DFT results

* TiSi2(001) (Strukturbericht C54, clean surface), surface Ti atom (bonded to 8 Si, and to Cl of the adsorbate; 0.1 Å above the adsorbate-free surface's top heavy atom) beside reacted SiMe3Cl (split into C3H9Si (on Si and Ti) and Cl (on Ti)), coverage 0.64 per nm²: r²SCAN ΔSCF on r²SCAN+rVV10 geometries (remark: its lab check passed, but had no case like this; the thin slab distorts; the surface is metastable, as it has a lower form; its calibration, in a metal, may not carry over; other products may be lower) Ti 2p3/2 BE (vs. E_F, one-point calibration to experiment) 454.29 eV
* TiN(100) (clean surface), surface Ti atom (bonded to 5 N, and to S of the adsorbate; 0.1 Å below the adsorbate-free surface's top heavy atom) beside intact adsorbed EtSH, coverage 0.86 per nm²: PBEsol ΔSCF on r²SCAN+rVV10 geometries (remark: its lab check passed, but had no case like this; its calibration, in a metal, may not carry over) Ti 2p3/2 BE (vs. E_F, one-point calibration to experiment) 454.81 eV
* amorphous HfO2 layer between (111)-oriented TiN electrodes with an additional 5.2 oxygen atoms per square nanometre, mean line of the regular Ti atoms inside the electrode in a stack: LAK ΔSCF on r²SCAN geometries (remark: one small model of the interface; the stack has a lower, rebuilt form) Ti 2p3/2 BE (vs. E_F, calibrated to one measured line) 455.08 eV
* bare anatase TiO2(101), surface Ti atom (bonded to 5 O, and to O of the adsorbate; 0.5 Å below the adsorbate-free surface's top heavy atom) beside the adsorbed product of the step MoO2Cl* → MoO2* + Cl* (earlier: MoO2Cl2 dissociates at its bond to Cl), coverage 0.86 per nm²: r²SCAN ΔSCF on r²SCAN+rVV10 geometries (remark: its lab check passed, but had no case like this; its calibration, in a metal, may not carry over; the product may have lower forms; less sure for a transition metal in a compound) titanium 2p3/2 ionisation energy referred to the adsorbate-free surface's vacuum level after calibration against a single measured line 463.33 eV